Calculated properties

## Ga4As3Sb (space group R3m), -2.4% biaxial strain in the (0001) plane
r2SCAN results
remark: doubtful: the gap is so narrow that the bands may be crossed or inverted
theoretical smallest valence-to-conduction band gap at the same k-point: 0.029 eV
expt.: GaAs0.75Sb0.25 (alloy, F-43m): band gap = 1.08 eV (film, 300 K, photoemission)

## orthorhombic ordered PbS0.5Se0.5 (space group Imma)
PBEsol results
atomic volume: 27.0 A^3/atom

## YCl3, sheet
PBEsol results
electron affinity (EA): 3.30 eV

## tetragonal NbGdO4 (space group I4_1/amd)
HSE06 results
magnetic moment per atom: 1.17 μB per atom

## hexagonal TiAs (space group P6_3/mmc)
PBE results
magnetic moment per atom: 0.12 μB per atom

## trigonal InCu2LuO4 (space group P-3m1)
PBE results
me*: 0.47 m_0

## zinc-blende ZnS (space group F-43m)
WC results
theoretical electronic band gap: 2.05 eV
expt.: band gap = 3.66 eV (β)

## trigonal Cd6S2Se3Te (space group P31m), uniaxial strain ∥ [0001]: +1.2%
PBEsol results
a-axis lattice constant: 7.404 Å
unit-cell edge length c: 7.087 Å
density: 5.444 g/cm^3
nearest-neighbor distance averaged over all atoms: 2.593 Å
d_min(Se–first shell): 2.636 Å
first-shell Se bond distance (max.): 2.651 Å